Computed values

- Si-terminated fluorite NiSi2(111) / about 10 Å of melt-quenched TiN / Si-terminated fluorite NiSi2(111) junction, lowest-energy pick from 3 small samples, bottom up, close-packed rows parallel, leads twinned with respect to each other: r2SCAN meta-GGA (remark: a learned potential made the glass) net Bader charge per area of the lower NiSi2 1.4 e/nm², net Bader charge per area of the TiN 0.7 e/nm², net Bader charge per area of the upper NiSi2 -2.1 e/nm²
- the Si-terminated fluorite NiSi2(111) / C11b WSi2(110) junction, listed from the bottom up, matched at 4:3 surface cells, strained by up to 1.6%, close-packed rows parallel: r2SCAN meta-GGA (remark: an idealized interface) net Bader charge per area of the lower NiSi2 -1.6 e/nm², net Bader charge per area of the upper WSi2 1.6 e/nm²